Computed values

r²SCAN gives the rubidium europium oxide RbEuO2 (R-3m) a ΔE_f of -2.5 eV/atom. r²SCAN gives NaLiMnS2 (P3m1) a ΔE_f of -1.3 eV/atom. r²SCAN predicts that the magnesium scandium chromium sulfide Mg2ScCr3S8 (R-3m) has a ΔE_f of -1.4 eV/atom. r²SCAN gives the manganese arsenide MnAs2 (I4/mcm) a ΔE_f of -0.1 eV/atom.